Computed values

Calculations on TiV2AlB4 (space group P63/mmc) with r²SCAN yield an enthalpy of formation of -0.81 eV/atom.
With r²SCAN, we obtain for Ag12Al5B (space group Amm2, no. 38) an enthalpy of formation of 0.12 eV/atom.
With r²SCAN, we obtain for Cs3Sc2AlF12 (space group P-1, no. 2) an enthalpy of formation of -3.83 eV/atom.
With r²SCAN, we obtain for SrPt5Si (space group P4/mmm, no. 123) an enthalpy of formation of -0.57 eV/atom.
Calculations on ordered Ba0.25Sr0.75Te (space group Pm-3m, no. 221) with HSE yield an enthalpy of formation of -1.96 eV/atom.
With LAK, we obtain for Sr18Zn35Si3P34 (space group P3m1, no. 156) an enthalpy of formation of -0.79 eV/atom.
Calculations on ordered Ta0.5Nb2.5Se4 (space group Pm, no. 6) with r²SCAN yield an enthalpy of formation of -1.00 eV/atom.
Calculations on Na2WO4 (disodium tungstate) (space group C2/c, no. 15) with r²SCAN yield an enthalpy of formation of -2.30 eV/atom. When Na2WO4 (Fd-3m) is measured, the formation enthalpy is -1543.9 kJ/mol, or -2.2859 eV/atom.
Calculations on Pd3AuNb2Te12 (space group C2/m, no. 12) with r2SCAN+rVV10 yield an enthalpy of formation of -0.35 eV/atom.
With r²SCAN, we obtain for Li31Cu(CN2)16 (space group I-42m, no. 121) an enthalpy of formation of -0.73 eV/atom.
Calculations on K6TaNb5O18 (space group Pmm2, no. 25) with r²SCAN yield an enthalpy of formation of -2.80 eV/atom.
With r2SCAN+rVV10, we obtain for Li3AgBi4Se8 (space group R-3m) an enthalpy of formation of -0.70 eV/atom.
With HSE, we obtain for CdGa7Al7PbAs16 (space group C2, no. 5) an enthalpy of formation of -0.45 eV/atom.
With r²SCAN, we obtain for SrTi3SiN2 (space group P4/nmm, no. 129) an enthalpy of formation of -1.33 eV/atom.
Calculations on PbSnO3 (lead metastannate) (space group R-3, no. 148) with r²SCAN yield an enthalpy of formation of -1.62 eV/atom.
With GGA-PBEsol, we obtain for YTaNb26V26C54 (space group P-3m1, no. 164) an enthalpy of formation of -0.51 eV/atom.